(000-1) face of 4H-SiC terminated by hydrogen, neutral O atom on C's site, 0.98 nm² cell by rev-vdW-DF2//r2SCAN+rVV10 (remark: r2SCAN+rVV10 missed its lab check; a state is metallic, and so sensitive to the k-mesh; includes a rearrangement of the surface) -> segregation energy from the fifth atomic layer to the top atomic layer, with that site's H gone to the gas as ½ H2 (negative if favourable) -1.39 eV